Calculated properties

* RbGdBeS₃ (Cmcm, No. 63): r2SCAN+rVV10 mean local plus induced spin moment per Gd atom 7 Bohr magnetons
* SrEuH₂Br₂ (P4mm, No. 99): r2SCAN+U mean local plus induced spin moment per Eu atom 6.99 Bohr magnetons
* LiLa₂FeO₆ (R3̄, No. 148): r2SCAN+U mean local plus induced spin moment per Fe atom 3 Bohr magnetons
* SrCrReO6 (P312): r2SCAN+U mean local plus induced spin moment per Cr atom 3 Bohr magnetons
* FeBr2Cl (Imm2): r2SCAN+U+rVV10 mean local plus induced spin moment per Fe atom 5 Bohr magnetons
* VZn₂ (Cmcm, No. 63): DFT (r2SCAN) (remark: With all its spins parallel, the crystal lies 110 meV per spin above this order in r2SCAN, which is far less than in the model. So its spins don't follow the model, and none of these values can be relied on) mean local plus induced spin moment per V atom 1.68 Bohr magnetons
* spinel CoCr2O4 (Fd-3m): DFT (r2SCAN) mean local plus induced spin moment per Co atom 2.86 Bohr magnetons, mean local plus induced spin moment per Cr atom 2.93 Bohr magnetons
* Ba₃IrO₆ (C2/m, No. 12): DFT (r2SCAN) mean local plus induced spin moment per Ir atom 2.89 Bohr magnetons
* Ca5AgCl12 (C2/m): r2SCAN+rVV10 mean local plus induced spin moment per Ag atom 1 Bohr magnetons
* Ba₂MgFeO₆ (Fm3̄m, No. 225): DFT (r2SCAN) mean local plus induced spin moment per Fe atom 3.99 Bohr magnetons
* TlMnGaF₆ (P312, No. 149): r2SCAN+U mean local plus induced spin moment per Mn atom 5 Bohr magnetons
* V₃Mn₂Fe (P4/mmm, No. 123): DFT (r2SCAN) (remark: may be wrong, to judge by measurements) mean local plus induced spin moment per Mn atom 2.78 Bohr magnetons, mean local plus induced spin moment per Fe atom 2.42 Bohr magnetons
* LiEu₂(CN₂)Br₃ (Fd3̄m, No. 227): r2SCAN+U mean local plus induced spin moment per Eu atom 6.98 Bohr magnetons
* Zr₂Co₃Ni (R3̄m, No. 166): DFT (r2SCAN) mean local plus induced spin moment per Co atom 1.1 Bohr magnetons
* BaMnIrP₂ (I4̄m2, No. 119): DFT (r2SCAN) mean local plus induced spin moment per Mn atom 2.75 Bohr magnetons
* Fr₃PoF₈ (I4̄2m, No. 121): DFT (r2SCAN) mean local plus induced spin moment per Po atom 0.34 Bohr magnetons